Simulation summary

GGA-PBEsol predicts that the (11-20) surface of Mg2ScPd2 (space group P-3m1) (9.0 Å film) has a surface energy of 1.16 J/m².

HISS predicts that tetragonal diplatinum silicide has a density of states within about 0.4 eV of the Fermi level of 0.211 states/eV per atom.

PET-OMAD-S (machine-learned potential) predicts that Hf4Zr4CN (space group C2/m, no. 12) has a bulk modulus of 112 GPa.

r2SCAN meta-GGA predicts that the (0001) facet of Zr3NO (space group R-3, no. 148) (5.2 Å thick film) has a surface energy of 1.72 J/m².